Task: estimate the DFT-r2SCAN result for Sr2MnSbO6 (I4/m).
Answer: largest atomic moment 3.25 μB, magnetisation 0.37 T and lead of parallel spins over the best other order 7 meV per magnetic atom